Task: estimate the GGA-PBEsol result for polar orthorhombic zirconium oxide (remark: without LO-TO splitting).
Answer: highest zone-center phonon 712 cm-1
When ZrO2 (monoclinic, P21/c) is measured, the highest zone-centre phonon is 757 cm⁻¹ (highest Raman-active mode, Raman spectroscopy).